Simulation summary

SevenNet-0+D3(BJ) (machine-learned potential) predicts that KBiSn2O6 [Amm2] (-2% axial strain in the [010] direction) has a V/N of 13.8 A^3/atom. PBE predicts that Cs4ClBr3 [Cmmm] (-1% biaxial strain in the (001) plane) has a V/N of 40.3 A^3/atom.